[scalar-relativistic MP2] an isolated pair of neutral Fe and Ru atoms, lowest electronic state found, head-on collision, by centre-of-mass energy (remark: not checked against measurements; less sure, as one determinant describes the pair poorly): distance of closest approach (at 100 eV) = 0.999 Å